At the mBEEF level, trigonal ZrHf2Se4Te2 [P3m1] (at 2 GPa) shows a density of states within about 0.2 eV of the Fermi energy of 0.174 states/eV per atom. According to LDA, monoclinic Pb2Ge3C [Cm] has a density of states within about 0.2 eV of the Fermi energy of 0.147 states/eV per atom. At the r2SCAN level, tetragonal Pt2RhMo3 [P4/mmm] (constrained to the Ta3RhPt2 lattice) shows a density of states within about 0.2 eV of the Fermi energy of 0.857 states/eV per atom, a direction-averaged ωp of 4.966 eV, a free-carrier plasma energy in the ab plane of 5.409 eV, a ρ × λ (directional average) of 10.28 10⁻¹⁶ Ω m², a basal-plane resistivity scaling figure of merit (ρ0λ) of 8.830 10⁻¹⁶ Ω m² and a bulk resistivity × MFP, c direction of 15.33 10⁻¹⁶ Ω m². At the BEEF-vdW level, hexagonal Cd2Lu [P6/mmm] shows a density of states within about 0.2 eV of the Fermi energy of 0.633 states/eV per atom and a Fermi-surface average of vF of 6.424 10⁵ m/s. At the HSE06 level, tetragonal In3Sc [I4/mmm] shows a density of states within about 0.2 eV of the Fermi energy of 0.454 states/eV per atom and a Fermi-surface average of vF of 8.370 10⁵ m/s. According to optB88-vdW, orthorhombic TaTi2Mg [Cmmm] has a density of states within about 0.2 eV of the Fermi energy of 1.139 states/eV per atom and a Fermi-surface average of vF of 2.507 10⁵ m/s. At the WC level, rhombohedral PtTa3Hf2 [R-3m] shows a density of states within about 0.2 eV of the Fermi energy of 0.726 states/eV per atom. According to PBEsol, Zr3SiSe [Cmcm] (+1.6% biaxial strain in the (001) plane) has a density of states within about 0.2 eV of the Fermi energy of 0.653 states/eV per atom, a strain energy per atom of 5.264 meV/atom and an average in-plane stress (tensile positive) of 2.404 GPa. At the PBEsol level, tetragonal BiIn4Sb2Se [I-42m] (-1% (100) biaxial strain) shows a density of states within about 0.2 eV of the Fermi energy of 0.261 states/eV per atom, a strain energy per atom of 0.866 meV/atom and an average in-plane stress (tensile positive) of -0.396 GPa. At the PBEsol level, rhombohedral CuRhMo3Ti3 [R3] shows a density of states within about 0.2 eV of the Fermi energy of 0.814 states/eV per atom, a Voigt–Reuss–Hill shear modulus of 88.76 GPa, an isotropic Young's modulus in the Voigt–Reuss–Hill (VRH) scheme of 232.9 GPa, a C11 of 320.6 GPa, a C12 of 144.8 GPa and a C13 of 159.7 GPa. At the r2SCAN level, tetragonal AlZnPt2Sr [I-4m2] shows a density of states within about 0.2 eV of the Fermi energy of 0.389 states/eV per atom, a direction-averaged ωp of 5.635 eV, a free-carrier plasma energy in the ab plane of 5.724 eV, a Drude plasma energy ħω_p along the c axis of 5.453 eV, a ρ × λ (directional average) of 13.09 10⁻¹⁶ Ω m² and a basal-plane resistivity scaling figure of merit (ρ0λ) of 12.36 10⁻¹⁶ Ω m². According to HSE06, hexagonal TaVCB [P-6m2] (constrained to the VTaCN lattice) has a density of states within about 0.2 eV of the Fermi energy of 0.243 states/eV per atom and a Fermi-surface average of vF of 5.802 10⁵ m/s. At the LDA level, rhombohedral In2GeS [R-3m] shows a density of states within about 0.2 eV of the Fermi energy of 0.403 states/eV per atom and a Fermi-surface average of vF of 8.541 10⁵ m/s. According to HSE06, Ag2CuAl3 [Cmmm] has a density of states within about 0.2 eV of the Fermi energy of 0.295 states/eV per atom. According to SCAN+rVV10, tetragonal Al4Si [I4/m] has a density of states within about 0.2 eV of the Fermi energy of 0.378 states/eV per atom. At the PBEsol level, orthorhombic MoIrRuNb [Pmmm] shows a density of states within about 0.2 eV of the Fermi energy of 1.002 states/eV per atom and a Fermi-surface average of vF of 5.399 10⁵ m/s. According to HSE06, L12 Al3Ti [Pm-3m] (remark: doubtful: the k-mesh, or the interpolation on it, may be too coarse) has a density of states within about 0.2 eV of the Fermi energy of 0.507 states/eV per atom and a Fermi-surface average of vF of 5.712 10⁵ m/s. At the vdW-DF-cx level, tetragonal ZrMg [P4/nmm] shows a density of states within about 0.2 eV of the Fermi energy of 0.655 states/eV per atom and a Fermi-surface average of vF of 4.233 10⁵ m/s. At the LDA level, hexagonal CoGe2Al6 [P-62m] shows a density of states within about 0.2 eV of the Fermi energy of 0.219 states/eV per atom. At the WC level, AuPd2Al4 [Cmmm] shows a density of states within about 0.2 eV of the Fermi energy of 0.282 states/eV per atom. At the HSE06 level, tetragonal OsSc2In3 [P4/mmm] shows a density of states within about 0.2 eV of the Fermi energy of 0.353 states/eV per atom. At the WC level, Sn5Ge2Si3 [Imm2] (-1.6% biaxial strain in the (100) plane) shows a density of states within about 0.2 eV of the Fermi energy of 0.116 states/eV per atom. According to r2SCAN, trigonal Sn2Cd2CaSr [P3m1] has a density of states within about 0.2 eV of the Fermi energy of 0.077 states/eV per atom, a Voigt–Reuss–Hill shear modulus of 31.63 GPa, an isotropic Young's modulus in the Voigt–Reuss–Hill (VRH) scheme of 76.63 GPa, a C11 of 95.72 GPa, a C12 of 36.58 GPa and a C13 of 22.58 GPa. According to HISS, hexagonal Co2Ru3Mo [P-6m2] has a density of states within about 0.2 eV of the Fermi energy of 0.501 states/eV per atom, a spin polarization around the Fermi energy of -20.23 % and a maximum atom-resolved spin moment of 2.436 μB. According to TPSS, L12 TiIr3 [Pm-3m] has a density of states within about 0.2 eV of the Fermi energy of 0.665 states/eV per atom and a Fermi-surface average of vF of 4.775 10⁵ m/s. At the LDA level, tetragonal Ni2LaGe2 [I4/mmm] shows a density of states within about 0.2 eV of the Fermi energy of 0.811 states/eV per atom. At the LDA level, tetragonal LaSiAl3 [I4mm] shows a density of states within about 0.2 eV of the Fermi energy of 0.393 states/eV per atom. According to r2SCAN+SOC, tetragonal Zn2AgRu [P4/mmm] has a density of states within about 0.2 eV of the Fermi energy of 0.370 states/eV per atom and a Fermi-surface average of vF of 4.773 10⁵ m/s. According to LDA, orthorhombic Al4PdNiRu4 [Amm2] (uniaxial [001] strain of -1%) has a density of states within about 0.2 eV of the Fermi energy of 1.085 states/eV per atom. At the GAM level, orthorhombic CuNiCo [Imm2] shows a density of states within about 0.2 eV of the Fermi energy of 1.198 states/eV per atom, a Fermi-surface average of vF of 2.295 10⁵ m/s, a spin polarization around the Fermi energy of -76.49 % and a maximum atom-resolved spin moment of 1.879 μB. According to r2SCAN, TaNb3C2N2 [P3m1] has a density of states within about 0.2 eV of the Fermi energy of 0.493 states/eV per atom. At the r2SCAN+rVV10 level, α′-InAg3 (shear strain of +1.8% between the [110] and [001] directions) shows a density of states within about 0.2 eV of the Fermi energy of 0.284 states/eV per atom, a Fermi-surface average of vF of 12.80 10⁵ m/s, a strain energy per atom of 0.369 meV/atom and a shear stress τ of 0.501 GPa.